H/Ge(100), coverage 6.3 H nm⁻², adsorbed on the clean p(2×2) buckled-dimer reconstruction, removal of one surface atom as GeH(g), 1.28 nm² cell by RPBE//r2SCAN+rVV10 (remark: not checked against measurements; an upper bound) -> removal energy (at the easiest site found, with any ligands taken from the surface) 4.48 eV